Calculated properties

crystal & symmetry & method & result \\
\hline
ZrNb2Si2 & P4/mbm & r²SCAN & worst-axis ρ0λ 35.8 ×10⁻¹⁶ Ω m² \\
Rb₂Pb₃Cl₈ & C2/m, #12 & r2SCAN+rVV10 & formation energy relative to the convex hull 73 meV per atom; cohesion energy 3.32 eV atom⁻¹; volumetric mass density 3.83 g/cm^3; formation enthalpy with spin-orbit coupling -1.599 eV atom⁻¹ \\
TaNbMoRh & P4mm, #99 & r²SCAN & volume-normalized absorption cross section of a small nanosphere in water (400–700 nm) 9.6 μm²/μm³; volume-normalized absorption cross section of a small nanosphere in water (700–1350 nm) 3.3 μm²/μm³ \\
Gd2SiAt2 & P-3m1 & r2SCAN+rVV10 & ΔHf -1.1 eV atom⁻¹ \\